BF3 adsorbed on clean cubic TaN(100) (distorted), coverage 0.65 per nm², intact by r2SCAN+rVV10 (remark: the thin slab distorts; the surface is metastable, as it has a lower form) -> deformation energy of the substrate 0.45 eV, distortion energy of the adsorbate, E_dist,ads 2.63 eV, interaction energy of the deformed adsorbate and surface -5.35 eV, dispersion component of the adsorption energy from the nonlocal correlation functional -0.25 eV, change in zero-point energy upon adsorption 0.02 eV, highest harmonic wavenumber of the adsorbate 1255 1/cm
GaMe3 adsorbed on hydroxylated bixbyite In2O3(111), with 3.4 bridging OH per nm², coverage 0.56 per nm², intact by r2SCAN+rVV10 (remark: at best metastable, as a reacted form is lower in r2SCAN+rVV10) -> deformation energy of the substrate 0.16 eV, distortion energy of the adsorbate, E_dist,ads 0.46 eV, interaction energy of the deformed adsorbate and surface -2.16 eV, dispersion component of the adsorption energy from the nonlocal correlation functional -0.45 eV
C2H6 adsorbed on the α-cristobalite SiO2 (101) surface with 2.4 OSiMe3 nm⁻² and 2.4 OH nm⁻², coverage 0.61 per nm², intact by r2SCAN+rVV10 (remark: one of several forms of this termination) -> deformation energy of the substrate 0.01 eV, distortion energy of the adsorbate, E_dist,ads 0.00 eV, interaction energy of the deformed adsorbate and surface -0.32 eV, dispersion component of the adsorption energy from the nonlocal correlation functional -0.22 eV
CF3COOH adsorbed on Co(0001), with a full layer of H in fcc hollows, coverage 1.19 per nm², intact by r2SCAN+rVV10 (remark: at best metastable, as a reacted form is lower in r2SCAN+rVV10) -> deformation energy of the substrate 0.00 eV, distortion energy of the adsorbate, E_dist,ads 0.01 eV, interaction energy of the deformed adsorbate and surface -0.39 eV, dispersion component of the adsorption energy from the nonlocal correlation functional -0.29 eV
SiH(NMe2)3 adsorbed on bare β-Ga2O3(010), coverage 0.73 per nm², intact by r2SCAN+rVV10 (remark: the surface is metastable, as it has a lower form; at best metastable, as a reacted form is lower in r2SCAN+rVV10) -> deformation energy of the substrate 1.17 eV, distortion energy of the adsorbate, E_dist,ads 3.21 eV, interaction energy of the deformed adsorbate and surface -7.75 eV, dispersion component of the adsorption energy from the nonlocal correlation functional -0.82 eV
Si2H6 adsorbed on bare anatase TiO2(101), coverage 0.86 per nm², intact by r2SCAN+rVV10 (remark: at best metastable, as a reacted form is lower in r2SCAN+rVV10) -> deformation energy of the substrate 0.03 eV, distortion energy of the adsorbate, E_dist,ads 0.02 eV, interaction energy of the deformed adsorbate and surface -0.63 eV, dispersion component of the adsorption energy from the nonlocal correlation functional -0.27 eV
NH2 adsorbed on GaN(0001), with OH on three in four of the top Ga atoms and H2O on the rest, coverage 0.95 per nm², intact by r2SCAN+rVV10 (remark: the slab has an unscreened polarization field; the surface is metastable, as it has a lower form) -> deformation energy of the substrate 0.21 eV, distortion energy of the adsorbate, E_dist,ads 0.01 eV, interaction energy of the deformed adsorbate and surface -0.60 eV, dispersion component of the adsorption energy from the nonlocal correlation functional -0.10 eV, change in zero-point energy upon adsorption 0.10 eV, highest harmonic wavenumber of the adsorbate 3497 1/cm
SiH3 adsorbed on bare TiN(100), coverage 0.86 per nm², intact by r2SCAN+rVV10 (remark: the program warned about an electronic state) -> deformation energy of the substrate 0.34 eV, distortion energy of the adsorbate, E_dist,ads 0.33 eV, interaction energy of the deformed adsorbate and surface -2.82 eV, dispersion component of the adsorption energy from the nonlocal correlation functional -0.20 eV, change in zero-point energy upon adsorption 0.08 eV, highest harmonic wavenumber of the adsorbate 2097 1/cm
WCl5/β-Si3N4(0001) adsorption system with site densities of 6.0 per nm² for NH2 and 6.0 per nm² for NH, coverage 0.67 per nm², intact by r2SCAN+rVV10 -> deformation energy of the substrate 0.51 eV, distortion energy of the adsorbate, E_dist,ads 0.70 eV, interaction energy of the deformed adsorbate and surface -2.80 eV, dispersion component of the adsorption energy from the nonlocal correlation functional -0.50 eV, change in zero-point energy upon adsorption 0.02 eV, highest harmonic wavenumber of the adsorbate 388 1/cm
H2O on fluorinated α-Al2O3(0001) with 15.3 bridging F/nm², coverage 0.73 per nm², intact by r2SCAN+rVV10 -> deformation energy of the substrate 0.02 eV, distortion energy of the adsorbate, E_dist,ads 0.00 eV, interaction energy of the deformed adsorbate and surface -0.18 eV, dispersion component of the adsorption energy from the nonlocal correlation functional -0.07 eV, change in zero-point energy upon adsorption 0.04 eV, highest harmonic wavenumber of the adsorbate 3899 1/cm
Ru(EtCp)2 adsorbed on bare Rh(111), coverage 1.01 per nm², intact by r2SCAN+rVV10 (remark: partly dissociated, with a bond stretched by over 18%) -> deformation energy of the substrate 0.47 eV, distortion energy of the adsorbate, E_dist,ads 5.47 eV, interaction energy of the deformed adsorbate and surface -8.05 eV, dispersion component of the adsorption energy from the nonlocal correlation functional -1.47 eV
NH3 adsorption complex on clean Ag(111), coverage 0.87 per nm², intact by r2SCAN+rVV10 -> deformation energy of the substrate 0.02 eV, distortion energy of the adsorbate, E_dist,ads 0.00 eV, interaction energy of the deformed adsorbate and surface -0.61 eV, dispersion component of the adsorption energy from the nonlocal correlation functional -0.16 eV, change in zero-point energy upon adsorption 0.07 eV, highest harmonic wavenumber of the adsorbate 3580 1/cm